Computed values

* orthorhombic HfNi2Ga (Immm): hybrid DFT (HSE06) calculated band gap 0.00 eV
* Li2HgPbTe4 (I-42m): DFT-PBEsol calculated band gap 0.00 eV
* cubic La3Cd (Pm-3m): AM05 calculated band gap 0.00 eV
* orthorhombic CsAlH2 (Cmcm): evGW0@r²SCAN calculated band gap 2.06 eV
* Sc2GaAl3P6 (P31m): r²SCAN-L calculated band gap 1.85 eV
* trigonal InAlPAs (P3m1): hybrid DFT (HSE06) calculated band gap 1.72 eV
* MnAl (Pm-3m), +1% biaxial strain in the (111) plane: PBEsol+DMFT calculated band gap 0.00 eV
* orthorhombic Mg2Zn2S3Te (Amm2), P = 1 GPa: DD-r²SCANH calculated band gap 2.68 eV